Calculated properties

When AgCu5Cl6 [P3m1, #156] (-0.75% axial strain in the [11-20] direction) is calculated with DFT (LDA), the volume is 18.5 Å^3/atom.